Calculated properties

Compound	System	Functional	Indium–indium distance [Å]	Shortest In–H distance [Å]
gaseous [(InH3)2]⁺	doublet, in loosely held pieces, cation of: indium trihydride dimer	ωB97X-D3(BJ)	3.542	1.675